DFT results

C12H10Cl2N6S2Zn (C2/c) by r2SCAN+rVV10 -> absolute value of eQV_zz/h at the sulfur nucleus 33.5 MHz, frequency of the uppermost S NQR line 16.8 MHz, EFG tensor eigenvalue V_zz for Cl 10.3 ×10²¹ V/m², EFG asymmetry parameter η at the Cl site 0.23, absolute value of eQV_zz/h at the chlorine nucleus 20.4 MHz, frequency of the uppermost Cl NQR line 10.3 MHz
HfBa2S4 (I4/mmm) by r2SCAN+rVV10 -> absolute value of eQV_zz/h at the hafnium nucleus 220 MHz, frequency of the uppermost Hf NQR line 47.1 MHz
NaCa2PuO6 (P21/c) by r2SCAN+U -> absolute value of eQV_zz/h at the calcium nucleus 3.07 MHz, frequency of the uppermost Ca NQR line 0.622 MHz
LiCaPO4 (P31c) by r2SCAN -> absolute value of eQV_zz/h at the calcium nucleus 2.44 MHz, frequency of the uppermost Ca NQR line 0.499 MHz
RbKAgCl3 (P21/m) by r2SCAN+rVV10 -> absolute value of eQV_zz/h at the potassium nucleus 0.625 MHz, frequency of the uppermost K NQR line 0.359 MHz, EFG tensor eigenvalue V_zz for Ag -3.85 ×10²¹ V/m², EFG asymmetry parameter η at the Ag site 0.79
VScLa2S6 (P21/c) by r2SCAN -> absolute value of eQV_zz/h at the scandium nucleus 8.01 MHz, frequency of the uppermost Sc NQR line 1.69 MHz, EFG tensor eigenvalue V_zz for V 6.04 ×10²¹ V/m², EFG asymmetry parameter η at the V site 0.15, absolute value of eQV_zz/h at the vanadium nucleus 7.59 MHz, frequency of the uppermost V NQR line 1.62 MHz
CaCuAs2 (Pnma) by r2SCAN -> absolute value of eQV_zz/h at the copper nucleus 7.91 MHz, frequency of the uppermost Cu NQR line 3.96 MHz
GaIn6Ca2 (Cmmm) by r2SCAN -> absolute value of eQV_zz/h at the gallium nucleus 1.88 MHz, frequency of the uppermost Ga NQR line 0.967 MHz
PbSrLi2O4 (I-42m) by r2SCAN -> absolute value of eQV_zz/h at the strontium nucleus 8.44 MHz, frequency of the uppermost Sr NQR line 1.41 MHz, EFG tensor eigenvalue V_zz for Pb -0.55 ×10²¹ V/m², EFG asymmetry parameter η at the Pb site 0.00, EFG tensor eigenvalue V_zz for O 11.4 ×10²¹ V/m², EFG asymmetry parameter η at the O site 0.04
Pt8PdCaSr2 (R-3m) by r2SCAN -> absolute value of eQV_zz/h at the calcium nucleus 3.51 MHz, frequency of the uppermost Ca NQR line 0.751 MHz, EFG tensor eigenvalue V_zz for Pd -11.1 ×10²¹ V/m², EFG asymmetry parameter η at the Pd site 0.00, absolute value of eQV_zz/h at the palladium nucleus 177 MHz, frequency of the uppermost Pd NQR line 53.2 MHz
ZnCo3Sc4 (P4/mmm) by r2SCAN -> absolute value of eQV_zz/h at the zinc nucleus 0.139 MHz, frequency of the uppermost Zn NQR line 0.042 MHz
Al2Au3Cu2 (Immm) by r2SCAN -> absolute value of eQV_zz/h at the aluminum nucleus 4.63 MHz, frequency of the uppermost Al NQR line 1.34 MHz